At the r²SCAN level, PdAgAu2 (space group P4/mmm) shows an interband imaginary permittivity ε″ at 3 eV of 8.8 and an interband imaginary permittivity ε″ at 5 eV of 4.8. At the r²SCAN level, tetragonal Au₂Y₃Zn (space group P4/mmm, no. 123) shows a modulus of rigidity (G) of 36.0 GPa, a modulus of elasticity in tension of 94.4 GPa, a Poisson coefficient of 0.31, a theoretical density of 8.78 g cm⁻³, an inverse volume compressibility of 82.7 GPa and an A_U of 0.09. According to r²SCAN, orthorhombic F₅GaMg (space group C222₁, no. 20) has an effective mass of electrons of 0.57 mₑ. At the r²SCAN level, trigonal BaPbSn (space group P3m1, no. 156) shows an effective mass of conduction electrons within the a–b plane of 0.060 mₑ and an electron effective mass along c of 0.40 mₑ.